Crystal, Symmetry, Case, Theory, Result, experimental value
Hf2TiS3Se3, P3m1, -, MACE-MPA-0+D3(BJ) (machine-learned potential), lowest optical-branch frequency at the BZ center (negative for an imaginary mode) 16.13 cm⁻¹, -
CoNi3Si4Zr4, No. 6, -, MACE-MPA-0 (machine-learned potential), lowest optical-branch frequency at the BZ center (negative for an imaginary mode) 100.6 cm⁻¹, -
Co2P, Fm-3m, -, PET-OMat-S (machine-learned potential), lowest optical-branch frequency at the BZ center (negative for an imaginary mode) 291.7 cm⁻¹, -
Mg2O2PSc, No. 139, -, SevenNet-0 (machine-learned potential), lowest optical-branch frequency at the BZ center (negative for an imaginary mode) -40.28 cm⁻¹, -
ordered In0.5Sc0.5N, No. 115, using the InGaN2 cell parameters, DFT (PBE), lowest optical-branch frequency at the BZ center (negative for an imaginary mode) 137.3 cm⁻¹, -
ordered Sn0.5Ge0.5O2, No. 65, -, DFT (PBEsol), lowest optical-branch frequency at the BZ center (negative for an imaginary mode) 116.4 cm⁻¹, -
NiRu, No. 123, -, SevenNet-0 (machine-learned potential), lowest optical-branch frequency at the BZ center (negative for an imaginary mode) 125.7 cm⁻¹, -
4H-silicon carbide, -, biaxially strained by -2.4% in the (0001) plane, DFT (PBE), lowest optical-branch frequency at the BZ center (negative for an imaginary mode) 190.0 cm⁻¹; mean high-frequency relative permittivity 7.048, "unstrained SiC (4H, P63mc): electronic permittivity = 6.56 (in the basal plane)"
magnesium germanium nitride, No. 156, -, rev-vdW-DF2, lowest optical-branch frequency at the BZ center (negative for an imaginary mode) 156.4 cm⁻¹, -
ordered Cd0.25Zn0.75S0.75Se0.25, No. 156, "ε_biax = +4.5% in the (0001) plane, all other strains zero", DFT (PBEsol), lowest optical-branch frequency at the BZ center (negative for an imaginary mode) 42.39 cm⁻¹, -
AuCoIn3, No. 156, -, MACE-MPA-0 (machine-learned potential), lowest optical-branch frequency at the BZ center (negative for an imaginary mode) 65.68 cm⁻¹, -
AsCa2Cl, No. 156, -, PBE+D3, lowest optical-branch frequency at the BZ center (negative for an imaginary mode) 89.17 cm⁻¹, -